Simulation summary

We ran r2SCAN on an extra He atom in amorphous WN (in one cell, at the highest saddle of the easiest endless path, with nearby atoms W 1.90, W 2.03, N 2.11, N 2.17 Å away) (remark: a learned potential made the glass) and found that its atoms-in-molecules (AIM) net charge on the He atom is -0.11 e, its approximate partial volume of He is 11.6 Å³ and its greatest distance moved by a host atom (one of the tungsten atoms) is 0.51 Å.